## rhombohedral Ba₂HgO₃ [No. 166]
ensemble Monte Carlo (on r2SCAN's valleys corrected by HSE06) results
remark: still rising where the simulation ends
peak electron drift velocity at 600 K: 0.349 10⁷ cm/s